PBEsol gives a neutral V_Hf center in HfPd5Zn (P4/mmm, no. 123) (28-atom cell, from the pure elements) a formation energy of 5.9 eV.
vdW-DF2 gives a neutral In vacancy (site 2 of 2) in Cu4In3AlO8 (P-3m1) (48-atom cell, from the pure elements) (remark: doubtful: it includes the strain energy of another functional's geometry) a formation energy of 5.5 eV.
HSE06 predicts that a neutral Ni_Sn center in ZrPdNiSn (F-43m, no. 216) (32-atom cell, from the pure elements) (remark: doubtful: it includes the strain energy of another functional's geometry) has a formation energy of 2.1 eV.
PBEsol gives a neutral Zr_Hf center in MgHfZr6 (P4/mmm, no. 123) (32-atom cell, from the pure elements) a formation energy of 0.0 eV.
HSE06 gives a neutral Cu_Pd center (12-fold site) in Pd5CuAs (P4/mmm, no. 123) (28-atom cell, from the pure elements) (remark: doubtful: it includes the strain energy of another functional's geometry) a formation energy of 0.0 eV.
LDA predicts that a neutral Zr vacancy (site 2 of 2) in Zr3Cr2N5 (C2/m) (30-atom cell, from the pure elements) (remark: doubtful: it includes the strain energy of another functional's geometry) has a formation energy of 3.9 eV.
mBEEF gives a neutral C_i center in Ca2In8Ga (P4/mmm, no. 123) (33-atom cell, from the pure elements) (remark: doubtful: it includes the strain energy of another functional's geometry) a formation energy of 2.6 eV.
LDA+SOC predicts that a neutral Mg_Al center (site 2 of 4) in Mg3LaAl8 (P3, no. 143) (36-atom cell, from the pure elements) (remark: doubtful: it includes the strain energy of another functional's geometry) has a formation energy of 0.3 eV.
PBEsol gives a neutral Ba vacancy in BaZrP2 (R-3m) (28-atom cell, from the pure elements) a formation energy of 3.9 eV.
HSE06 gives a neutral Si_Ge center in Ti3Ni3Ge2Si (P-62m, no. 189) (27-atom cell, from the pure elements) (remark: doubtful: it includes the strain energy of another functional's geometry) a formation energy of -0.4 eV.
PBEsol gives a neutral V_Al center in Sr3TiAl2O9 (P-3m1, no. 164) (45-atom cell, from the pure elements) a formation energy of 13.2 eV.
r²SCAN+D3(BJ)-ATM predicts that a neutral V_Ti center (6-fold site) in Ti3ZnC2 MAX phase (48-atom cell, from the pure elements) has a formation energy of 7.9 eV.
rev-vdW-DF2 predicts that a neutral Se vacancy (site 2 of 2) in PbCd2Se3 (C2/c) (36-atom cell, from the pure elements) (remark: doubtful: it includes the strain energy of another functional's geometry) has a formation energy of 2.0 eV.
r²SCAN+D3(BJ)-ATM predicts that a neutral Ag vacancy (next to 10 Ag and 2 Rh) in RhAg8 (I4/mmm) (27-atom cell, Rh-rich) (remark: doubtful: it includes the strain energy of another functional's geometry) has a formation energy of 1.4 eV.
PET-OMat-S (machine-learned potential) gives a neutral Te_Cd center (next to 2 Se and 2 Te) in Cd3Zn2Se4Te (Imm2, no. 44) (30-atom cell, from the pure elements) a formation energy of 2.2 eV.
HSE06 gives a neutral v_Mn center in V3Mn (Pm-3n, no. 223) (32-atom cell, V-rich) (remark: doubtful: it includes the strain energy of another functional's geometry) a formation energy of 2.4 eV.